Simulation summary

Compound	Space group	Functional	Remark	Energy of mixing from KRuO3 and KFeO3 in the R-3m structure [meV/atom]
RuFeK2O6	R3m	LDA	doubtful: it includes the strain energy of another functional's geometry	-10.75